B2GP-PLYP-D3(BJ)//ωB97X-D3(BJ) predicts that the gas-phase electron-impact dissociative ionization ZnCl2(NH3) + e⁻ → NH3⁺ + ZnCl2 + 2e⁻ (remark: not checked against measurements) has a thermochemical threshold energy at 0 K of 10.91 eV. PBE0-D3(BJ)//ωB97X-D3(BJ) predicts that the gas-phase electron-impact dissociative ionization RhH(PF3) + e⁻ → PF3⁺ + RhH + 2e⁻ (remark: not checked against measurements) has a thermochemical threshold energy at 0 K of 13.21 eV. PBE0-D3(BJ)//ωB97X-D3(BJ) predicts that the AlHI + H⁻ channel of DEA to gaseous AlH2I (remark: not checked against measurements) has a thermochemical threshold energy at 0 K of 2.69 eV. B2GP-PLYP-D3(BJ)//ωB97X-D3(BJ) predicts that the gas-phase ion-pair formation e⁻ + GaMe2(nBu) → GaMe2⁺ + nBu⁻ + e⁻ (remark: not checked against measurements) has a thermochemical threshold energy at 0 K of 9.03 eV.